Simulation summary

* (001) monoclinic Sr2AgGe2 surface (C2/m), t_film = 9.8 Å: r2SCAN+D3(BJ) work function 3.02 eV
* (10-10) hexagonal CaPtAl surface (P-62m), t_film = 17.8 Å: vdW-DF-C09 work function 2.15 eV
* (110) tetragonal YCuP surface (I41md), t_film = 6.9 Å: DFT-LDA work function 3.68 eV
* YNi2Zn4, (100) slab, approximately 10 Å thick, indexed in the ordered unit cell, with Mg on the outermost Zn sites: r2SCAN meta-GGA work function 3.65 eV
* (100) β-platinum dioxide surface (Pnnm), t_film = 11.2 Å: r2SCAN meta-GGA work function 6.88 eV
* rhombohedral TiSTe (R-3m), 2D sheet, 3-layer stack: optB88-vdW (remark: doubtful) work function 4.83 eV
* Sc2HfNiCu2Al3 (Amm2), (010) surface, 17.9 Å film: HSE06 hybrid DFT work function 3.61 eV
* (010) monoclinic Sn5Se5S surface (C2/m), t_film = 8.7 Å: WC work function 4.71 eV
* InSiTe3, neutral indium vacancy defect (v_In) in a sheet, 30-atom host supercell: DFT-LDA (remark: doubtful) work function 5.63 eV
* Ni4Au2Sn7, (001) film, about 8 Å thick (on the ordered crystal's own axes), with In for the outermost Sn: r2SCAN meta-GGA work function 4.58 eV
* (010) monoclinic NbMo5 surface (C2/m), t_film = 6.7 Å: HSE03 work function 4.71 eV
* Mg2LaZn2, (100) slab, approximately 9 Å thick, indexed in the ordered unit cell, with Ce on the outermost La sites: HISS (remark: doubtful) work function 3.38 eV
* (110) tetragonal Zr2RuPd surface (P4/mmm), t_film = 4.6 Å: v2-sregTM work function 3.82 eV
* (0001) rhombohedral Pt3AuSb8 surface (R-3), t_film = 11.3 Å: r2SCAN+SOC work function 4.43 eV
* BaMgAu2, (11-20) slab, thickness: approx. 14 Å, indexing: ordered cell: DFT-LDA work function 2.83 eV
* (100) tetragonal CaCu2As2 surface (P4/nmm), t_film = 4.1 Å: HSE06 hybrid DFT work function 4.30 eV
* (010) orthorhombic ordered NbNiGe0.5Si0.5 surface (Pmc21), t_film = 14.2 Å: r2SCAN meta-GGA work function 4.14 eV
* (10-10) hexagonal TiCrAs surface (P-62m), t_film = 17.0 Å: GGA-PBEsol work function 4.21 eV
* (100) tetragonal Ta3Al2 surface (P4/mbm), t_film = 17.3 Å: GGA-PBEsol work function 4.39 eV
* (101) tetragonal Ru4FeIr4 surface (I4/mmm), t_film = 13.6 Å: GGA-PBEsol work function 5.04 eV
* (100) tetragonal Ga2SbS4 surface (I4/m), t_film = 3.6 Å: AM05 work function 5.69 eV
* Ba2Pt, (11-20) slab, ~9 Å thick, outermost Pt replaced by Pd: sX-LDA (remark: doubtful) work function 2.52 eV
* (0001) hexagonal TaZn3 surface (P63/mmc), t_film = 6.7 Å: DFT-LDA work function 4.63 eV
* (10-10) hexagonal PdNiSn surface (P-62m), t_film = 18.4 Å: GGA-PBEsol work function 4.74 eV
* Pt10GeSi4 (C2/m), (110) surface, 10.7 Å film: HSE06 hybrid DFT work function 4.98 eV
* (001) orthorhombic SrZnGa2 surface (Cmcm), t_film = 10.1 Å: r2SCAN meta-GGA work function 4.03 eV
* FeCo3Pd2 (P3m1), (11-20) surface, 6.5 Å film: GGA-PBEsol work function 4.63 eV
* (110) tetragonal Zr3Mn2Zn surface (P4/mmm), t_film = 6.8 Å: WC work function 3.66 eV
* (110) cubic TaPtCuZn surface (F-43m), t_film = 8.7 Å: HSE06 hybrid DFT work function 4.47 eV
* (100) monoclinic RhCuSe4 surface (P2/m), t_film = 19.2 Å: TM work function 5.78 eV
* SrPt2CuGa (I-4m2), (100) surface, 6.3 Å film: MS-PBEl (remark: doubtful) work function 3.60 eV
* Sr2Mg6Zn3 (P-62m), (10-10) surface, 14.7 Å film: r2SCAN+D3(BJ)-ATM work function 3.24 eV